First-principles data

Compound, Space group, System, observed, Method, Remark, Result
NaBiS2, -, "(11-20) film, about 8 Å thick ({110} on the underlying cubic axes), with Sb for the outermost Bi", -, PBE, -, conduction band minimum below the vacuum level 3.06 eV
indium bismuthide, P4/nmm, "(100) face, 9.8 Å thick", -, PBEsol, -, mean nearest-neighbour distance 3.114 Å; film thickness (nucleus to nucleus) 7.235 Å; shortest interatomic distance d_min 3.105 Å
LuSc3S4, Pm-3m, -, -, PBE, -, atomic volume 18.3 A^3/atom
GaAl2As3, P3m1, "(11-20) face, 4.0 Å thick", -, LDA, -, conduction band minimum below the vacuum level 3.93 eV
W4NbMoC6, Cm, -, -, r2SCAN, -, mean Mo–neighbor distance (6 nearest neighbors) 2.213 Å; mean Nb–neighbor distance (6 nearest neighbors) 2.244 Å
2H-copper aluminum oxide, P6_3/mmc, -, "a = 2.863, c = 11.314 Å (delafossite, 2H)", PBEsol, -, lattice parameter along the a axis 2.851 Å; lattice constant c 11.29 Å
PdNiGe2, P2_1/m, "(010) face, 5.2 Å thick", -, PBEsol, -, WF 4.51 eV
Hf8C5, R-3m, -, -, MACE-MPA-0 (machine-learned potential), -, single-crystal elastic constant C44 78.09 GPa
In2GaSb3, P3m1, "(11-20) face, 9.0 Å thick", -, r2SCAN, -, calculated band gap 0.90 eV
SnTi2O6, C2, -, -, rigid-ion Morse (force field), doubtful, atomic volume 20.7 A^3/atom
scheelite-type LuVO4, I41/a, -, -, PBE, -, average ε_∞ 5.084; static refractive index n(0) averaged over directions 2.255; birefringence (n_e − n_o) -0.123
Al2Cu, -, "slab cut parallel to the (110) plane, ≈12 Å thick, Al → Sn substitution at the outermost Al sites", -, PBEsol, -, mean nearest-neighbour distance 2.482 Å; vertical height h between the lowest and highest atoms 10.70 Å; shortest interatomic distance between a substituted site and the remainder of the film 2.536 Å
Mo2SeTe3, Pmm2, "Br_Te defect (site 1 of 3), substituted fraction x = 1/12", -, rev-vdW-DF2, -, lattice parameter along the a axis 3.457 Å; unit-cell parameter b 13.94 Å; lattice constant c 5.981 Å; mean distance between the dopant and its 3 nearest neighbours 2.612 Å; change in average atomic volume -0.689 %
Ni3Sn2Sb2, C2/m, "(110) surface, 11.3 Å film", -, vdW-DF-cx, -, calculated band gap 0.00 eV
InPb, R-3m, "(11-20) surface, 14.0 Å film", -, PET-MAD-S 1.6 (machine-learned potential), -, specific surface energy 0.38 J m-2
Ag3In2, R-3m, -, -, PET-MAD-S 1.6 (machine-learned potential), -, atomic volume 19.9 A^3/atom